F substituting for S in an isolated 2H-MoS<sub>2</sub> monolayer biaxially compressed by 2% by HSE06 (remark: such sites, shapes and spins missed their lab check) → nearest-neighbour F–Mo distance in charge state -1 2.15 Å, Bader charge on F (q = -1) -0.74 e